DFT results

compound	system	method	CBM depth below vacuum [eV]
InSe	2D form	LDA	4.52